First-principles data

* Si-P bond breaking in the cluster SiH2(OH)-PH2, modelling phosphorus-doped silicon, by NH2O⁻ in aqueous solution, 3 additional explicit water molecules, 1 M etchant, associative mechanism: LC-ωPBE-D3(BJ)/SMD//B3LYP-D4 (remark: this method missed its lab check) Gibbs free energy barrier at 25 °C (largest rise from the reactants or any preceding minimum) 33.4 kJ/mol, log10 of the per-bond transition state theory rate in s⁻¹ at 25 °C in 1 M etchant 6.9
* aqueous cleavage of the Si-O bond of SiF3-OAl(OH)3⁻ (a cluster model of a silicate of Al) by acid hydrolysis with H3O⁺, 3 additional explicit water molecules, 1 M etchant, associative mechanism: PBE0-D3(BJ)/SMD//B3LYP-D4 (remark: this method missed its lab check; the metal has fewer neighbors than in many solids, so may react far more easily than its film; the metal may hold too few waters; forms with a further bridge, which can be much lower, were left out) Gibbs free energy barrier at 25 °C (largest rise from the reactants or any preceding minimum) 46.7 kJ/mol, log10 of the per-bond transition state theory rate in s⁻¹ at 25 °C in 1 M etchant 4.6
* oxidation of SiH3-H at its Si-H bond by H2O2 with F⁻ ions in aqueous solution, 3 extra explicit H2O, preassociated etchant at 1 mol/L, multistep oxidation: PBE0-D3(BJ)/SMD//B3LYP-D4 (remark: this method missed its lab check) Gibbs free energy barrier at 25 °C (largest rise from the reactants or any preceding minimum) 106.2 kJ/mol, log10 k (Eyring, per bond, k in s⁻¹, 25 °C, 1 M preassociated etchant) -5.8
* HF2⁻-induced splitting of SiF3-Ge(SiH3)3 (SiGe model cluster) at its Si–Ge bond under aqueous conditions, 3 additional explicit water molecules, 1 M etchant, associative mechanism: ωB97M-V/SMD//B3LYP-D4 (remark: this method missed its lab check; the vibrations don't confirm a saddle; ωB97M-V's barriers for Ge and SiGe are far above those from measured etch rates) Gibbs free energy barrier at 25 °C (largest rise from the reactants or any preceding minimum) 19.6 kJ/mol, log10 of the per-bond transition state theory rate in s⁻¹ at 25 °C in 1 M etchant 9.4, dilute-limit log k at 25 °C (k = second-order Eyring rate constant per bond in M⁻¹ s⁻¹) 9.4
* cleavage by aqueous HF of the Mo–N bond in a MoO2(OH)-NHMoO2OH cluster modeling the oxidized surface of molybdenum nitride, pathway with the entering group first bound to the metal, at 1 M etchant with 3 more explicit waters: r2SCAN-D4/SMD//B3LYP-D4 (remark: this method missed its lab check; the metal has fewer neighbors than in many solids, so may react far more easily than its film; the metal may hold too few waters; ωB97M-V's barriers on metals are below measured ones; forms with a further bridge, which can be much lower, were left out) Gibbs free energy barrier at 25 °C (largest rise from the reactants or any preceding minimum) 10.7 kJ/mol, log10 of the per-bond transition state theory rate in s⁻¹ at 25 °C in 1 M etchant 10.9
* aqueous cleavage of the Si-O bond of Si(C(CH3)3)(CH3)2-OSiH3 (a cluster model of a silylated oxide or low-k film) by HF2⁻, adduct-free direct pathway, 1 M etchant, 3 added explicit waters: LC-ωPBE-D3(BJ)/SMD//B3LYP-D4 (remark: this method missed its lab check) Gibbs free energy barrier at 25 °C (largest rise from the reactants or any preceding minimum) 107.8 kJ/mol, log10 of the per-bond transition state theory rate in s⁻¹ at 25 °C in 1 M etchant -6.1
* Si–Si bond scission by HF2⁻ in water for the silicon model cluster SiH2(SiH3)–SiH3, 4 additional explicit water molecules, 1 M etchant, direct pathway without an adduct, not the lowest path found: ωB97M-V/C-PCM//B3LYP-D4 (remark: this method missed its lab check) Gibbs free energy barrier at 25 °C (largest rise from the reactants or any preceding minimum) 105.3 kJ/mol
* NH3-assisted hydrolysis of the Si–O bond in the silicon oxynitride cluster model Si(NH2)2(OH)-OSiH3 in aqueous solution, 3 additional explicit water molecules, 1 M etchant, associative mechanism, second alternative to the lowest pathway found: ωB97M-V/SMD//B3LYP-D4 (remark: this method missed its lab check) Gibbs free energy barrier at 25 °C (largest rise from the reactants or any preceding minimum) 80.4 kJ/mol
* aqueous cleavage of the Si-O bond of Si-OH at a corner of the cube Si8O12, whose other corners bear H (a cluster model of SiO2) by OH⁻, 3 additional explicit water molecules, 1 M etchant, associative mechanism: PBE0-D3(BJ)/SMD//B3LYP-D4 (remark: this method missed its lab check) Gibbs free energy barrier at 25 °C (largest rise from the reactants or any preceding minimum) 68.9 kJ/mol, log10 of the per-bond transition state theory rate in s⁻¹ at 25 °C in 1 M etchant 0.7
* NH3-assisted hydrolysis of the Si–H bond of the silicon cluster model Si(SiH3)2(OH)-H in aqueous solution, 3 additional explicit water molecules, 1 M etchant, associative mechanism: ωB97M-V/C-PCM//B3LYP-D4 (remark: this method missed its lab check; rough, as its top isn't a saddle) Gibbs free energy barrier at 25 °C (largest rise from the reactants or any preceding minimum) 79.4 kJ/mol, log10 of the per-bond transition state theory rate in s⁻¹ at 25 °C in 1 M etchant -1.1
* the aqueous oxidation of the Si-Si bond of SiHF-Si on an edge of a ten-atom cage cut from silicon and capped with H, as on a (100) face (a cluster model of silicon) by H2SO5, 3 further explicit waters, etchant at 1 mol/L, its parts already together, multistep oxidation: r2SCAN-D4/SMD//B3LYP-D4 (remark: this method missed its lab check) Gibbs free energy barrier at 25 °C (largest rise from the reactants or any preceding minimum) 82.8 kJ/mol, log10 k (Eyring, per bond, k in s⁻¹, 25 °C, 1 M preassociated etchant) -1.7
* oxidation of the Si-Ge bond of SiH(GeH3)(OH)-GeH3, a molecular model of SiGe, by CH₃C(O)OOH with HF in aqueous solution, 3 extra explicit H2O, preassociated etchant at 1 mol/L, multistep oxidation: ωB97M-V/SMD//B3LYP-D4 (remark: this method missed its lab check; ωB97M-V's barriers for Ge and SiGe are far above those from measured etch rates) Gibbs free energy barrier at 25 °C (largest rise from the reactants or any preceding minimum) 81.4 kJ/mol, log10 k (Eyring, per bond, k in s⁻¹, 25 °C, 1 M preassociated etchant) -1.5
* the aqueous cleavage of the Si-Si bond of SiH2(OH)-SiH3 (a cluster model of silicon) by water (helped by H3PO4), 3 further explicit waters, etchant at 1 mol/L, direct path with no adduct: PBE0-D3(BJ)/SMD//B3LYP-D4 (remark: this method missed its lab check) Gibbs free energy barrier at 25 °C (largest rise from the reactants or any preceding minimum) 110.4 kJ/mol, log10 of the per-bond transition state theory rate in s⁻¹ at 25 °C in 1 M etchant -6.6
* the aqueous cleavage of the Si-Si bond of SiH(SiH3)2-SiH3 (a cluster model of silicon) by HF2⁻, 2 further explicit waters, etchant at 1 mol/L, associative path: LC-ωPBE-D3(BJ)/SMD//B3LYP-D4 (remark: this method missed its lab check) Gibbs free energy barrier at 25 °C (largest rise from the reactants or any preceding minimum) 120.7 kJ/mol, log10 of the per-bond transition state theory rate in s⁻¹ at 25 °C in 1 M etchant -8.4
* H3PO4-mediated Si–N bond cleavage in the Si(OH)3-NHSiH3 cluster model of SiN_x in water, no explicit water beyond the model, etchant concentration 1 mol·L⁻¹, associative mechanism: DLPNO-CCSD(T)/CBS//B3LYP-D4 plus ωB97M-V/SMD solvation (remark: this method missed its lab check; ωB97M-V's Si-N barriers are far below those from measured etch rates) Gibbs free energy barrier at 25 °C (largest rise from the reactants or any preceding minimum) 34.8 kJ/mol, log10 of the per-bond transition state theory rate in s⁻¹ at 25 °C in 1 M etchant 6.7
* the aqueous cleavage of the Ge-O bond of Ge(OH)-OGeOH (a cluster model of GeO) by water, 3 further explicit waters, in pure water, associative path: r2SCAN-D4/SMD//B3LYP-D4 (remark: this method missed its lab check) Gibbs free energy barrier at 25 °C (largest rise from the reactants or any preceding minimum) 25.7 kJ/mol, base-10 logarithm of the per-bond Eyring rate (s⁻¹) in neat water at 25 °C 8.3